We ran r2SCAN on IrLa6O12 in R-3 and found that its average on-site force constant of La is 195 N/m, its average on-site force constant of Ir is 626 N/m and its average on-site force constant of O is 142 N/m.

We ran r2SCAN on Ca2Li4MgN6Si2 in C2/m and found that its average on-site force constant of Li is 83 N/m, its average on-site force constant of Ca is 161 N/m, its average on-site force constant of Mg is 140 N/m, its average on-site force constant of Si is 528 N/m and its average on-site force constant of N is 257 N/m.

When LaBiV2O8 in I-4m2 is calculated with r2SCAN, the average on-site force constant of La is 204 N/m, the average on-site force constant of Bi is 121 N/m, the average on-site force constant of V is 782 N/m and the average on-site force constant of O is 215 N/m.

When Zr3O in P6322 is calculated with r2SCAN, the average on-site force constant of Zr is 164 N/m and the average on-site force constant of O is 157 N/m.

When As3Cd2I in C2/c is calculated with r2SCAN+rVV10, the average on-site force constant of Cd is 73 N/m, the average on-site force constant of As is 166 N/m and the average on-site force constant of I is 42 N/m.

When hexagonal Cs2F6GaNa is calculated with r2SCAN, the average on-site force constant of Cs is 42 N/m, the average on-site force constant of Na is 62 N/m, the average on-site force constant of Ga is 363 N/m and the average on-site force constant of F is 100 N/m.

When Ho2S4Sr in Pnma is calculated with r2SCAN, the average on-site force constant of Sr is 66 N/m, the average on-site force constant of Ho is 141 N/m and the average on-site force constant of S is 105 N/m.

We ran r2SCAN on AgInCr4S8 in F-43m and found that its average on-site force constant of Ag is 68 N/m, its average on-site force constant of In is 156 N/m, its average on-site force constant of Cr is 191 N/m and its average on-site force constant of S is 152 N/m.